DFT results

According to BEEF-vdW, the (11-20) face of In2N2Sr [P6_3/mmc] (film thickness 7.0 Å) has an electron affinity χ of 3.28 eV.

According to HISS, a sheet of HISr has an electron affinity χ of 2.14 eV.

According to HSE06+D3, a sheet of ZrF4 [Ccce] (1 layer) has an electron affinity χ of 3.61 eV.

According to LDA, the (110) surface of BeH2 [I-42d] (8.3 Å film) has an electron affinity χ of 2.35 eV.

At the r2SCAN level, the (001) face of perovskite GaO3Y [Pnma] (film thickness 7.9 Å) shows an electron affinity χ of 3.00 eV.

According to r2SCAN, the (11-20) face of Ga4NP3 [P3m1] (film thickness 7.4 Å) has an electron affinity χ of 3.90 eV.

According to PBEsol, the (010) surface of Rb2LiAs [Cmcm] (8.2 Å film) has an electron affinity χ of 1.52 eV.

At the HSE06+D3(BJ) level, a sheet of Se4Te2Zr3 [C2/m] (2-layer slab) shows an electron affinity χ of 4.96 eV.